Calculated properties

r²SCAN run on trigonal Al2PAs in P3m1, No. 156 finished: volume = 21.7 Å³ per atom
PBEsol run on tetragonal Cs2BaSnBr2Cl4 in I4/mmm, No. 139 finished: volume = 39.5 Å³ per atom
rigid-ion Morse (force field) run on Mg2TiGeO6 in R3, -0.5% uniaxial strain along [0001] finished: volume = 10.2 Å³ per atom
PBEsol run on monoclinic Ti2VCN2 in C2, No. 5, ordered Imm2 structure finished: volume = 9.2 Å³ per atom
r²SCAN run on hexagonal AgCdN in P6_3/mmc, No. 194 finished: volume = 15.8 Å³ per atom
MACE-MPA-0 (machine-learned potential) run on orthorhombic Ta2S5 in Pmm2, No. 25 finished: volume = 22.6 Å³ per atom
MACE-MPA-0+D3(BJ) (machine-learned potential) run on Cu2InAlO4 in P-3m1, +2.4% uniaxial strain along [1-100] finished: volume = 12.1 Å³ per atom
Stillinger-Weber (force field) run on trigonal HgZnS2 in P3m1, No. 156, -3.6% equibiaxial strain in (0001) finished: volume = 21.5 Å³ per atom